{"formula": "Mn(VO)2(PO4)2", "sg": "P21/c", "xc": "r2SCAN+U", "largest spin magnetic moment in an atom-centered sphere [μ_B]": 4.15, "energy difference E_non-AM − EAM between the most stable non-altermagnetic and altermagnetic orders [meV per magnetic atom]": -18}
{"formula": "ScFeGa3", "sg": "Pm-3m, No. 221", "xc": "r²SCAN", "largest spin magnetic moment in an atom-centered sphere [μ_B]": 2.27}
{"formula": "Sc4TiZn5", "sg": "P4/mmm", "xc": "r²SCAN", "largest spin magnetic moment in an atom-centered sphere [μ_B]": 0.83}
{"formula": "Y3Fe4Ge4", "sg": "C2/m, No. 12", "xc": "r²SCAN", "largest spin magnetic moment in an atom-centered sphere [μ_B]": 2.77}
{"formula": "Rb3Ce2UTe6", "sg": "C2/m, No. 12", "xc": "r2SCAN+rVV10", "largest spin magnetic moment in an atom-centered sphere [μ_B]": 2.82}
{"formula": "CrTeS4", "sg": "P2/m, No. 10", "xc": "r2SCAN+rVV10", "largest spin magnetic moment in an atom-centered sphere [μ_B]": 2.54}
{"formula": "LaCrAl11", "sg": "C2/m, No. 12", "xc": "r²SCAN", "largest spin magnetic moment in an atom-centered sphere [μ_B]": 2.47}
{"formula": "V2RhPd5", "sg": "Pbam, No. 55", "xc": "r²SCAN", "largest spin magnetic moment in an atom-centered sphere [μ_B]": 1.62, "energy difference E_non-AM − EAM between the most stable non-altermagnetic and altermagnetic orders [meV per magnetic atom]": -25}
{"formula": "FeVAsO6", "sg": "P42nm, No. 102", "xc": "r2SCAN+U", "largest spin magnetic moment in an atom-centered sphere [μ_B]": 3.97, "energy difference E_non-AM − EAM between the most stable non-altermagnetic and altermagnetic orders [meV per magnetic atom]": -12}
{"formula": "AgMn3Sn2S8", "sg": "R3m, No. 160", "xc": "r²SCAN", "largest spin magnetic moment in an atom-centered sphere [μ_B]": 4.05}
{"formula": "RbCrIO6", "sg": "C2, No. 5", "xc": "r²SCAN", "largest spin magnetic moment in an atom-centered sphere [μ_B]": 1.62}
{"formula": "NbCoRu", "sg": "P63/mmc, No. 194", "xc": "r²SCAN", "largest spin magnetic moment in an atom-centered sphere [μ_B]": 0.65}